Q: What does WC give for an atomically thin sheet of ordered InTe0.5Se0.5 (remark: doubtful)?
A: The VBM depth below vacuum is 5.37 eV.

Task: estimate the HSEsol result for an atomically thin sheet of α-V2O5 in Pmmn (2 layers).
Answer: VBM depth below vacuum 9.92 eV

Q: What does PBEsol+D3(BJ) give for an atomically thin sheet of ordered InSe0.5S0.5 in Cm (3 layers) (remark: doubtful)?
A: The VBM depth below vacuum is 5.38 eV.

Q: What does HSEsol give for an atomically thin sheet of ordered GeSe0.75S0.25?
A: The VBM depth below vacuum is 4.55 eV.

Q: What does DFT (PBEsol) give for a (11-20)-oriented GaAlNAs surface in P3m1 (3.5 Å film)?
A: The VBM depth below vacuum is 5.39 eV.

Q: What does PBE0@PBE give for a (010)-oriented Na2Bi2S3Te surface in Cm (8.3 Å film)?
A: The VBM depth below vacuum is 5.63 eV.

Q: What does rev-vdW-DF2 give for an atomically thin sheet of InBr in Cmcm (1 layer)?
A: The VBM depth below vacuum is 5.21 eV.

Q: What does PBE+D3(BJ) give for a (11-20)-oriented Be2Cd2HgTe5 surface in R3m (4.3 Å film)?
A: The VBM depth below vacuum is 5.37 eV.

Q: What does DFT (LDA) give for an atomically thin sheet of 1T-HfS2 (2 layers)?
A: The VBM depth below vacuum is 6.25 eV.

Task: estimate the DFT (PBEsol) result for a (100)-oriented ZrGeO4 surface in C2/m (11.2 Å film).
Answer: VBM depth below vacuum 6.80 eV

Task: estimate the DFT (LDA) result for the (11-20) surface of CdSiCTe in R3m (7.8 Å film).
Answer: VBM depth below vacuum 5.34 eV

Task: estimate the PBE+D3(BJ) result for a (10-10)-oriented Cu2InAlO4 surface in P-3m1 (5.3 Å film).
Answer: VBM depth below vacuum 5.00 eV

Task: estimate the DFT (PBEsol) result for an atomically thin sheet of GaSe.
Answer: VBM depth below vacuum 5.88 eV

Task: estimate the rev-vdW-DF2 result for an atomically thin sheet of Bi2S3 in R-3m (3 layers).
Answer: VBM depth below vacuum 6.21 eV

Task: estimate the DFT (PBE) result for a (010)-oriented ordered MgS0.5Te0.5 surface in Cm (4.3 Å film).
Answer: VBM depth below vacuum 6.02 eV

Task: estimate the DFT (r2SCAN) result for a (11-20)-oriented InGaNAs surface in P3m1 (5.6 Å film).
Answer: VBM depth below vacuum 5.00 eV

Q: What does DFT (PBEsol) give for a sheet of TiPtSe2Te2 (remark: doubtful)?
A: The VBM depth below vacuum is 4.69 eV.

Task: estimate the r²SCAN+D3(BJ) result for an atomically thin sheet of ordered Hf0.75Zr0.25Se2 in C2/m (1 layer).
Answer: VBM depth below vacuum 5.91 eV

Q: What does DFT (PBEsol) give for a (110)-oriented ordered Ga0.5Al0.5N surface in P4/mmm (14.5 Å film)?
A: The VBM depth below vacuum is 4.40 eV.

Task: estimate the HSE06@PBE result for a (001)-oriented rock salt YN surface in Fm-3m (12.1 Å film).
Answer: VBM depth below vacuum 3.93 eV

Experiment gives MgO (Fm-3m) an ionisation energy of 6.7 eV (MIES).
Q: What does DFT (PBE) give for a (10-10)-oriented h-BN-type MgO surface (12.2 Å film)?
A: The VBM depth below vacuum is 5.24 eV.

Task: estimate the PBE+D3 result for a (100)-oriented MgHg2Te3 surface in I-4m2 (9.2 Å film).
Answer: VBM depth below vacuum 5.24 eV

Task: estimate the DFT (r2SCAN) result for a (11-20)-oriented In3Al2AsSb4 surface in R3m (6.7 Å film).
Answer: VBM depth below vacuum 5.01 eV

Q: What does PBE+D3(BJ) give for a sheet of Y2GeI2 in R-3m (3 layers)?
A: The VBM depth below vacuum is 4.48 eV.